First-principles data

ωB97M-V//ωB97X-D3(BJ) run on gaseous PtF5 finished: ground-state spin multiplicity = 2